hydroxylated monoclinic HfO2(-111), with 2.3 terminal OH and 2.3 bridging OH per nm², surface O atom (bonded to Hf, and to Hf of the adsorbate; 0.3 Å above the adsorbate-free surface's top heavy atom) beside the adsorbed product of the step O-H* + O-Hf(NEt2)3* → (O)2Hf(NEt2)2* + HNEt2 (earlier: Hf(NEt2)4 binds at O-H and loses NEt2 as HNEt2), coverage 0.76 per nm² by r²SCAN+rVV10 (remark: the product may have lower forms) => bond length O-Hf 2.00 Å, bond length O-Hf (to the adsorbate) 1.93 Å